rVV10 run on Hf2SnV2Se10 (space group P-3m1) finished: density of states within about 0.4 eV of the Fermi level = 0.450 states/eV per atom, spin polarisation near the Fermi level = 68.77 %, largest spin moment on one atom = 1.341 μB, magnetocrystalline anisotropy (positive for an easy axis) = -0.080 meV/atom, magnetocrystalline anisotropy per volume (positive for an easy axis) = -0.525 MJ/m³, orbital moment of the most magnetic element = -0.029 μB
GAM run on Co4MnTe6 (space group R-3, #148), -3% equibiaxial strain in (0001) (remark: not the ground state) finished: density of states within about 0.4 eV of the Fermi level = 0.760 states/eV per atom, spin polarisation near the Fermi level = -5.50 %, largest spin moment on one atom = 3.327 μB